With LAK on r2SCAN geometries, we obtain for an In atom (bonded to 5 O at 2.01 to 2.22 Å) in underdense amorphous InGaZnO4 of density 5.53 g/cm³ (defect-free, quenched sample 4) (remark: such values missed their lab check, which had only other elements; a learned potential made the glass; the sign means little, as η is near 1) a QCC C_Q for In-115 of -265 MHz.